When RbCrVCl6 (P312) is calculated with r²SCAN (remark: doubtful), the electron effective mass m* is 5.09 mₑ.
We ran GGA-PBEsol on ordered HgSi0.5Ge0.5O3 (R-3) and found that its electron effective mass m* is 0.16 mₑ.
We ran rev-vdW-DF2 on CuC4N3 (Ima2) and found that its electron effective mass m* is 2.12 mₑ.
We ran GGA-PBEsol on Ga2GeS (I-42d) and found that its electron effective mass m* is 0.05 mₑ.
When ordered Sn0.5Ge0.5Pb3Se4 (Cm) is calculated with r²SCAN+rVV10, the electron effective mass m* is 0.24 mₑ.
When Zn2Si2PSbAs2 (C2) is calculated with r²SCAN, the electron effective mass m* is 0.21 mₑ.
We ran r²SCAN+D3(BJ) on Bi2SSeTe (Pm) and found that its electron effective mass m* is 0.16 mₑ.
When N2SI2 (P2_1/c) is calculated with MS1, the electron effective mass m* is 2.12 mₑ.
We ran r²SCAN on RbNaPb2SbAs (Cm) (remark: doubtful) and found that its electron effective mass m* is 0.29 mₑ.
We ran HSE on ordered AlAs0.125P0.375Sb0.5 (C2) (remark: doubtful) and found that its electron effective mass m* is 0.34 mₑ.
We ran OFR2 on RbMgBi (P4/nmm) and found that its electron effective mass m* is 0.09 mₑ.
When Cd6S2Se3Te (P31m) is calculated with TM, the electron effective mass m* is 0.10 mₑ.